| Crystal | Symmetry | Method | Remark | E_f [eV/atom] |
|---|---|---|---|---|
| tetragonal CaInAlSe4 | I-4 | r2SCAN | - | -1.23 |
| tetragonal RaAgSH | P4/nmm | r2SCAN | - | -0.87 |
| rhombohedral InAl3P2As2 | R3m | HSE06 | doubtful: it includes the strain energy of another functional's geometry | -0.58 |
| tetragonal La2NBi | P4/nmm | PBEsol | - | -1.33 |
| TaSn2 | Fddd | PBEsol | - | -0.09 |
| rhombohedral KDyO2 | R-3m | SevenNet-0 (machine-learned potential) | - | -2.80 |
| Au2CuZrTe4 | I-42m | r²SCAN+SOC | - | -0.24 |
| chalcopyrite LiGaSe2 | - | r2SCAN | - | -1.07 |
| rhombohedral AuAgNi2In | R3m | PBEsol | - | 0.20 |
| WMoS6 | P3m1 | mBEEF | doubtful: it includes the strain energy of another functional's geometry | 0.00 |
| orthorhombic Mg6Pt8ZnCd | Cmmm | PBEsol | - | -0.73 |
| trigonal ZnAsP | P3m1 | LDA | - | 0.14 |
| Ca5O4Se | C2/m | r2SCAN | - | -2.91 |
| tetragonal Ba3GeO4 | P4/mmm | r2SCAN | - | -2.19 |
| MgLa2HfO6 | R-3 | MACE-MPA-0 (machine-learned potential) | - | -3.51 |
| rhombohedral RbAuF6 | R-3m | PET-MAD-S 1.6 (machine-learned potential) | - | -1.70 |